* Ca3MgN2 [C2/m, no. 12]: r2SCAN+rVV10 width of hyperbolic range 0.93 eV, mean interband ε2 from 800 to 2500 nm 3.3
* Ag2AsCl5 [P1, no. 1]: r2SCAN+rVV10 energy of formation -0.7 eV/atom
* RbAgPtBr6 [P312, no. 149]: r2SCAN+rVV10 shifted to the HSE06 gap refractive index at 589 nm (across c) 2.39, refractive index at 589 nm (along c) 2.12
* InGa5Sn4 [P4/mmm, no. 123]: r2SCAN unscreened plasma energy of free electrons 10.37 eV, least unscreened plasma energy over polarisations 10.23 eV, lowest plasmon 13.21 eV, plasmonic quality −ε1/ε2 at 633 nm 2.1, sunlight absorbed by an opaque piece 9 %, daylight through a 10 nm film 11 %